Relaxed structures from a DFT study of As on Ga's site at the Ga core of the 30° Shockley partial in GaP (F-43m)

They can include metastable forms and reference structures, such as a clean host or a free molecule. Learned potentials proposed many of the starting structures, and made any amorphous part.

The defect in the dipole's cell (AsGa287P288), relaxed in r2SCAN:
576
Lattice="20.6184 -18.908 0.9328 19.5518 18.908 -0.8187 0 0 15.4207" pbc="T T T"
P 12.015 9.056 -0.342
Ga 27.619 9.822 -0.27
P 16.53 5.899 -0.171
Ga 25.431 6.673 -0.182
P 18.738 9.036 -0.157
P 25.407 9.029 -0.195
Ga 14.261 9.834 -0.225
P 14.286 12.198 -0.206
P 21.06 2.741 -0.054
Ga 16.593 3.543 -0.104
Ga 23.274 3.531 -0.075
P 23.215 5.888 -0.133
Ga 18.761 6.678 -0.138
Ga 20.965 9.818 -0.149
P 20.97 12.177 -0.124
Ga 16.53 12.975 -0.136
Ga 23.19 12.961 -0.148
P 16.598 15.333 -0.061
P 23.217 15.32 -0.081
Ga 18.839 16.135 -0.032
P 12.471 -0.444 0.141
P 18.955 -0.403 0.071
Ga 14.624 0.397 0.057
Ga 21.167 0.383 0.059
Ga 25.826 -2.748 0.241
Ga 12.493 -2.812 0.277
P 28.179 -6.649 0.394
Ga 10.316 -6.067 0.449
P 30.466 -3.389 0.408
Ga 30.416 -5.786 0.488
P 10.347 -3.751 0.454
P 8.07 -6.744 0.57
Ga 5.868 -2.789 0.683
Ga 32.797 -2.625 0.765
P 5.917 -0.411 0.817
Ga 3.771 0.427 0.918
P 39.674 -0.406 1.044
P 33.079 -0.326 0.975
Ga 37.468 0.389 1.089
P 4.066 2.776 1.145
Ga 6.334 3.547 1.213
P 6.388 5.91 1.316
Ga 33.162 3.485 1.417
P 33.177 5.868 1.467
Ga 8.641 6.671 1.499
P 9.219 -0.606 1.613
P 10.986 2.699 1.625
Ga 28.753 6.717 1.624
P 28.741 9.063 1.635
Ga 10.894 9.875 1.559
P 30.887 2.811 1.708
Ga 13.212 3.535 1.735
P 13.16 5.897 1.66
P 26.549 5.903 1.74
Ga 15.399 6.683 1.741
P 15.385 9.044 1.715
Ga 24.297 9.812 1.74
P 17.717 2.746 1.847
Ga 26.59 3.545 1.808
P 19.879 5.889 1.798
Ga 22.102 6.672 1.793
P 22.077 9.03 1.775
Ga 17.622 9.824 1.767
P 17.639 12.184 1.794
P 24.295 12.169 1.762
Ga 19.87 12.971 1.814
P 24.387 2.746 1.861
Ga 19.94 3.531 1.861
P 19.926 15.332 1.887
Ga 22.151 16.131 1.874
P 15.644 -0.403 2.037
P 22.305 -0.407 1.988
P 28.73 -0.333 2.02
Ga 11.307 0.374 1.994
Ga 17.853 0.391 1.999
Ga 24.513 0.388 1.963
P 18.025 -16.147 2.1
Ga 20.244 -15.346 2.074
P 20.225 -3.551 2.113
Ga 15.774 -2.762 2.135
Ga 22.448 -2.765 2.119
P 20.302 -12.984 2.155
Ga 15.844 -12.225 2.21
Ga 22.532 -12.194 2.169
P 15.855 -9.858 2.24
P 22.553 -9.831 2.2
Ga 18.077 -9.062 2.198
Ga 24.789 -9.045 2.246
P 18.058 -6.7 2.186
P 24.782 -6.679 2.225
Ga 20.282 -5.911 2.173
P 13.57 -3.569 2.221
P 26.976 -3.51 2.215
Ga 13.61 -5.93 2.261
Ga 27.02 -5.88 2.294
Ga 9.193 -2.894 2.305
Ga 29.217 -2.681 2.257
P 29.281 -9.855 2.394
Ga 11.418 -9.089 2.369
P 11.404 -6.737 2.396
P 31.532 -6.65 2.443
As 30.813 0.554 2.368
Ga 6.958 -5.964 2.51
Ga 33.785 -5.89 2.641
P 6.978 -3.612 2.557
Ga 7.223 0.392 2.625
P 33.837 -3.53 2.71
Ga 36.101 -2.768 2.802
P 2.751 -0.408 2.851
Ga 0.554 0.403 2.901
P 36.336 -0.413 2.994
Ga 34.126 0.348 2.986
P 7.504 2.713 3.128
P 34.261 2.73 3.32
Ga 32.095 6.693 3.413
Ga 9.782 3.45 3.477
P 9.776 5.841 3.459
P 12.015 9.053 3.512
Ga 29.833 3.695 3.618
P 29.846 6.016 3.559
Ga 12.013 6.672 3.562
Ga 14.258 9.837 3.629
Ga 27.631 9.827 3.58
P 14.279 12.204 3.646
P 14.348 2.743 3.705
P 16.525 5.891 3.684
P 23.221 5.89 3.721
Ga 18.758 6.673 3.718
Ga 25.436 6.684 3.672
P 18.74 9.033 3.697
P 25.413 9.04 3.658
Ga 20.969 9.819 3.706
P 20.983 12.181 3.73
Ga 16.523 12.977 3.721
Ga 23.207 12.969 3.706
P 21.062 2.743 3.799
P 27.675 2.775 3.752
Ga 16.584 3.531 3.755
Ga 23.274 3.532 3.784
P 16.582 15.337 3.796
P 23.265 15.334 3.77
Ga 18.82 16.132 3.825
P 18.992 -0.406 3.919
Ga 14.471 0.392 3.935
Ga 21.195 0.386 3.907
P 21.343 -16.137 3.997
Ga 16.912 -15.357 4.044
Ga 23.579 -15.338 4.013
Ga 19.107 -2.764 4.031
P 12.23 -0.421 4.038
P 25.512 -0.412 3.964
Ga 27.671 0.409 3.952
P 16.96 -12.993 4.123
P 23.645 -12.978 4.1
Ga 19.182 -12.2 4.089
P 19.195 -9.838 4.123
Ga 21.423 -9.052 4.123
P 21.404 -6.693 4.11
Ga 16.948 -5.914 4.115
Ga 23.635 -5.911 4.137
P 16.895 -3.555 4.058
P 23.573 -3.554 4.072
Ga 12.441 -2.776 4.136
Ga 25.8 -2.758 4.113
Ga 25.886 -12.195 4.166
P 25.916 -9.828 4.188
Ga 14.755 -9.066 4.177
P 14.734 -6.709 4.172
P 28.168 -6.659 4.248
P 12.544 -9.868 4.26
Ga 28.159 -9.039 4.294
Ga 10.262 -5.91 4.312
Ga 30.409 -5.826 4.335
P 10.225 -3.518 4.322
P 30.427 -3.432 4.255
P 8.062 -6.726 4.424
Ga 5.943 -2.791 4.531
Ga 32.718 -2.713 4.636
P 6.201 -0.423 4.626
Ga 3.956 0.398 4.739
P 39.59 -0.407 4.909
Ga 30.884 0.679 4.883
P 32.985 -0.371 4.963
Ga 37.385 0.396 4.959
P 4.099 2.761 4.99
Ga 6.353 3.535 5.053
P 6.398 5.903 5.16
Ga 33.2 3.608 5.267
P 33.206 5.953 5.328
Ga 8.646 6.669 5.347
Ga 10.895 9.871 5.413
P 10.946 2.674 5.504
P 30.981 2.921 5.483
P 13.149 5.88 5.519
Ga 28.742 6.739 5.511
P 28.738 9.08 5.502
Ga 13.193 3.511 5.6
P 26.539 5.918 5.603
Ga 15.392 6.672 5.595
Ga 22.104 6.67 5.647
P 15.383 9.037 5.565
P 22.077 9.027 5.63
Ga 17.621 9.819 5.619
Ga 24.297 9.807 5.597
P 17.643 12.18 5.641
P 24.292 12.162 5.622
P 17.722 2.746 5.7
P 24.369 2.749 5.728
Ga 19.943 3.53 5.717
Ga 26.566 3.563 5.663
P 19.881 5.887 5.653
Ga 19.874 12.97 5.662
P 19.934 15.331 5.728
Ga 22.16 16.136 5.711
P 15.666 -0.408 5.834
P 28.978 -0.351 5.799
Ga 17.868 0.39 5.821
Ga 20.229 -15.343 5.931
P 22.257 -0.41 5.875
Ga 24.443 0.391 5.876
P 18.004 -16.144 5.96
P 20.292 -12.982 6.01
Ga 22.522 -12.19 6.025
P 18.06 -6.69 6.047
Ga 20.283 -5.908 6.033
P 13.574 -3.573 6.043
P 20.219 -3.55 5.976
Ga 15.776 -2.766 5.974
Ga 22.44 -2.766 5.983
Ga 11.18 0.364 6.043
Ga 15.869 -12.185 6.066
P 15.867 -9.829 6.1
P 22.548 -9.829 6.055
Ga 18.087 -9.048 6.057
Ga 24.785 -9.047 6.104
P 24.778 -6.683 6.08
Ga 13.616 -5.933 6.1
P 26.979 -3.521 6.068
Ga 29.217 -2.694 6.116
P 29.282 -9.858 6.245
Ga 11.419 -9.092 6.19
P 11.408 -6.742 6.186
Ga 27.017 -5.888 6.151
P 31.529 -6.655 6.3
Ga 6.954 -5.976 6.377
P 6.957 -3.628 6.449
Ga 9.164 -2.892 6.372
Ga 33.781 -5.894 6.499
P 33.822 -3.528 6.58
P 2.779 -0.4 6.634
Ga 36.09 -2.762 6.662
Ga 0.573 0.403 6.697
Ga 7.1 0.41 6.674
P 36.249 -0.397 6.871
Ga 34.028 0.422 6.962
P 7.47 2.741 7.004
P 9.167 -0.6 7.057
P 34.239 2.781 7.18
Ga 9.761 3.47 7.345
P 9.768 5.853 7.316
Ga 32.087 6.722 7.278
Ga 29.873 3.612 7.442
P 29.864 5.963 7.409
Ga 12.01 6.675 7.417
P 12.015 9.053 7.366
Ga 27.619 9.828 7.444
P 16.531 5.897 7.538
Ga 25.429 6.681 7.538
P 25.407 9.035 7.52
Ga 14.261 9.831 7.479
P 14.288 12.197 7.494
P 14.37 2.744 7.559
P 27.691 2.781 7.578
Ga 16.594 3.541 7.606
Ga 23.267 3.535 7.649
P 23.213 5.892 7.582
Ga 18.762 6.676 7.572
P 18.74 9.033 7.551
Ga 20.967 9.816 7.56
P 20.974 12.174 7.584
Ga 16.532 12.974 7.568
Ga 23.194 12.959 7.561
P 16.6 15.335 7.636
P 23.223 15.318 7.625
Ga 27.83 0.427 7.697
P 21.054 2.742 7.663
Ga 18.842 16.136 7.669
P 21.35 -16.139 7.838
P 18.945 -0.402 7.79
P 25.628 -0.394 7.772
Ga 14.626 0.398 7.768
Ga 21.153 0.385 7.786
Ga 16.909 -15.348 7.907
Ga 23.587 -15.341 7.853
P 23.647 -12.98 7.945
Ga 19.184 -12.197 7.948
P 16.878 -3.547 7.917
P 23.586 -3.545 7.925
Ga 19.094 -2.76 7.891
P 12.474 -0.444 7.851
P 16.961 -12.984 7.981
Ga 25.891 -12.206 8.015
P 19.2 -9.835 7.979
P 25.917 -9.837 8.04
Ga 14.747 -9.053 8.037
Ga 21.427 -9.049 7.981
P 14.721 -6.695 8.031
P 21.411 -6.689 7.966
Ga 16.939 -5.907 7.973
Ga 23.642 -5.905 7.993
Ga 12.495 -2.811 7.987
Ga 25.815 -2.748 7.962
P 12.526 -9.83 8.121
Ga 28.159 -9.046 8.149
P 28.166 -6.667 8.105
P 30.423 -3.446 8.113
Ga 10.318 -6.067 8.159
Ga 30.407 -5.833 8.195
P 10.35 -3.751 8.164
P 8.071 -6.74 8.283
Ga 5.873 -2.792 8.39
Ga 32.701 -2.695 8.512
P 5.928 -0.414 8.519
Ga 3.786 0.427 8.614
P 39.65 -0.403 8.735
Ga 37.439 0.395 8.775
P 32.862 -0.347 8.879
P 4.072 2.776 8.851
Ga 6.337 3.547 8.921
P 6.389 5.909 9.026
Ga 33.169 3.6 9.145
P 33.201 5.948 9.183
Ga 8.642 6.668 9.21
P 9.222 -0.607 9.322
P 10.987 2.699 9.335
Ga 28.752 6.732 9.347
Ga 10.896 9.868 9.271
P 30.956 2.882 9.352
Ga 13.212 3.535 9.446
P 13.16 5.898 9.371
Ga 15.399 6.681 9.449
P 15.386 9.042 9.42
P 28.741 9.076 9.353
Ga 26.604 3.545 9.522
P 19.878 5.891 9.511
P 26.552 5.906 9.454
Ga 22.1 6.675 9.508
P 22.077 9.033 9.488
Ga 17.623 9.821 9.473
Ga 24.297 9.816 9.454
P 17.643 12.181 9.496
P 24.296 12.172 9.475
Ga 19.873 12.969 9.519
P 28.882 -0.387 9.637
P 17.715 2.748 9.561
P 24.396 2.749 9.576
Ga 19.936 3.533 9.576
P 19.934 15.33 9.586
Ga 22.158 16.131 9.577
P 22.308 -0.404 9.709
Ga 11.308 0.374 9.704
Ga 17.849 0.393 9.717
Ga 24.517 0.39 9.69
P 18.02 -16.145 9.807
Ga 20.242 -15.345 9.78
P 20.227 -3.545 9.825
Ga 15.774 -2.76 9.847
Ga 22.45 -2.761 9.834
P 15.642 -0.401 9.752
P 20.299 -12.983 9.864
Ga 15.865 -12.186 9.923
Ga 22.53 -12.196 9.879
P 22.55 -9.834 9.911
Ga 18.087 -9.047 9.91
P 18.064 -6.688 9.898
P 24.776 -6.688 9.935
Ga 20.287 -5.904 9.885
P 13.571 -3.566 9.933
P 26.971 -3.533 9.924
P 15.867 -9.829 9.951
Ga 24.786 -9.051 9.957
Ga 13.612 -5.926 9.973
Ga 27.013 -5.895 10.007
Ga 9.195 -2.895 10.015
Ga 29.206 -2.709 9.971
Ga 30.951 0.616 9.966
P 29.281 -9.858 10.104
Ga 11.419 -9.082 10.083
P 11.405 -6.732 10.109
P 31.535 -6.659 10.156
Ga 6.96 -5.964 10.224
Ga 33.793 -5.909 10.346
P 6.979 -3.611 10.269
Ga 7.225 0.391 10.334
P 33.852 -3.549 10.413
Ga 36.12 -2.776 10.507
P 2.772 -0.409 10.54
Ga 0.584 0.406 10.575
P 36.364 -0.417 10.689
Ga 34.166 0.36 10.766
P 7.505 2.712 10.838
P 34.262 2.748 11.018
Ga 32.101 6.711 11.137
Ga 9.781 3.45 11.188
P 9.776 5.841 11.17
P 12.015 9.054 11.226
Ga 29.892 3.686 11.296
P 29.861 6.01 11.268
Ga 12.012 6.673 11.274
Ga 14.261 9.83 11.336
Ga 27.633 9.826 11.301
P 14.345 2.744 11.417
P 27.727 2.759 11.438
P 16.523 5.893 11.395
P 23.223 5.893 11.433
Ga 18.756 6.676 11.429
Ga 25.439 6.686 11.383
P 18.738 9.036 11.407
P 25.414 9.042 11.372
Ga 20.966 9.822 11.417
P 14.287 12.193 11.352
P 20.981 12.184 11.44
Ga 16.531 12.968 11.424
Ga 23.205 12.972 11.417
P 21.065 2.745 11.511
Ga 16.581 3.533 11.467
Ga 23.278 3.534 11.493
P 16.602 15.325 11.494
P 23.262 15.337 11.481
Ga 18.837 16.13 11.524
P 18.995 -0.403 11.634
P 25.61 -0.402 11.646
Ga 14.468 0.392 11.647
Ga 21.2 0.388 11.624
Ga 27.81 0.378 11.588
P 21.351 -16.135 11.697
Ga 23.584 -15.336 11.717
Ga 19.109 -2.76 11.744
Ga 16.916 -15.35 11.754
P 16.966 -12.985 11.832
P 23.647 -12.976 11.809
Ga 19.188 -12.196 11.801
P 19.2 -9.833 11.834
Ga 21.428 -9.048 11.835
P 21.41 -6.687 11.821
Ga 16.951 -5.91 11.827
Ga 23.642 -5.906 11.849
P 16.897 -3.551 11.77
P 23.586 -3.547 11.782
Ga 12.439 -2.775 11.848
Ga 25.818 -2.754 11.821
P 12.227 -0.42 11.751
Ga 25.888 -12.194 11.876
P 25.919 -9.827 11.898
Ga 14.759 -9.057 11.892
P 14.737 -6.702 11.884
P 12.547 -9.854 11.978
Ga 28.162 -9.037 12.005
P 28.175 -6.658 11.959
Ga 10.262 -5.91 12.026
Ga 30.419 -5.82 12.048
P 10.223 -3.517 12.035
P 30.45 -3.432 11.962
P 8.063 -6.726 12.141
Ga 5.941 -2.789 12.242
Ga 32.761 -2.732 12.348
P 6.2 -0.422 12.336
Ga 3.954 0.4 12.446
Ga 31.056 0.605 12.456
P 39.665 -0.413 12.582
Ga 37.49 0.402 12.617
P 33.129 -0.419 12.718
P 4.098 2.763 12.699
Ga 6.353 3.536 12.763
P 6.399 5.904 12.87
Ga 33.212 3.588 12.988
P 33.214 5.939 13.04
Ga 8.646 6.672 13.059
Ga 10.895 9.881 13.127
P 10.943 2.675 13.216
P 31.009 2.849 13.166
P 13.148 5.881 13.231
Ga 28.758 6.712 13.225
P 28.744 9.06 13.218
Ga 13.191 3.512 13.312
Ga 26.592 3.549 13.34
P 26.549 5.907 13.306
Ga 15.39 6.675 13.307
P 15.381 9.038 13.279
P 22.075 9.03 13.341
Ga 17.619 9.82 13.331
Ga 24.295 9.809 13.308
P 24.289 12.164 13.335
P 17.722 2.748 13.41
P 24.389 2.747 13.426
Ga 19.943 3.532 13.425
P 19.88 5.89 13.363
Ga 22.102 6.672 13.357
P 17.64 12.181 13.355
Ga 19.871 12.972 13.374
P 19.931 15.334 13.442
Ga 22.157 16.138 13.424
P 15.665 -0.407 13.545
P 29.092 -0.333 13.485
Ga 17.867 0.391 13.532
Ga 20.242 -15.338 13.634
P 22.298 -0.406 13.574
Ga 24.501 0.388 13.555
P 18.025 -16.14 13.658
P 20.301 -12.978 13.72
Ga 22.529 -12.186 13.735
Ga 20.287 -5.905 13.743
P 20.226 -3.546 13.685
Ga 15.775 -2.766 13.686
Ga 22.449 -2.762 13.69
Ga 15.873 -12.188 13.779
P 15.869 -9.831 13.811
P 22.554 -9.824 13.766
Ga 18.089 -9.047 13.768
Ga 24.791 -9.04 13.814
P 18.064 -6.689 13.758
P 24.788 -6.675 13.79
Ga 13.615 -5.934 13.813
P 13.573 -3.574 13.755
P 27.004 -3.51 13.774
Ga 29.252 -2.673 13.828
Ga 11.175 0.365 13.755
Ga 11.419 -9.094 13.907
P 11.407 -6.743 13.901
Ga 27.028 -5.876 13.86
P 29.284 -9.853 13.958
P 31.534 -6.643 14.018
Ga 6.951 -5.974 14.089
Ga 9.16 -2.891 14.084
Ga 33.795 -5.905 14.207
P 6.953 -3.626 14.162
P 33.861 -3.554 14.281
P 2.784 -0.399 14.348
Ga 36.126 -2.773 14.362
Ga 0.581 0.405 14.411
Ga 7.091 0.411 14.389
P 36.467 -0.429 14.525
Ga 34.299 0.352 14.618
P 7.466 2.741 14.716
P 9.16 -0.599 14.77
P 34.285 2.732 14.867
P 9.767 5.854 15.027
Ga 32.093 6.698 14.989
Ga 9.758 3.47 15.056
Ga 29.885 3.536 15.12
P 29.88 5.906 15.126
Ga 12.009 6.677 15.129
P 14.37 2.743 15.269
P 27.685 2.783 15.279
Ga 27.87 0.443 15.352
P 21.351 -16.136 15.549
P 25.665 -0.393 15.474
Ga 16.923 -15.349 15.612
Ga 23.588 -15.339 15.564
P 16.879 -3.55 15.627
P 23.594 -3.541 15.634
Ga 19.095 -2.761 15.598
P 16.971 -12.988 15.689
P 23.65 -12.978 15.656
Ga 19.19 -12.195 15.66
Ga 25.894 -12.201 15.725
P 19.204 -9.834 15.69
Ga 14.745 -9.064 15.748
Ga 21.43 -9.046 15.692
P 14.72 -6.703 15.742
P 21.415 -6.686 15.676
Ga 16.937 -5.911 15.684
Ga 23.647 -5.901 15.702
P 12.525 -9.85 15.834
P 25.922 -9.829 15.751
Ga 28.165 -9.032 15.86
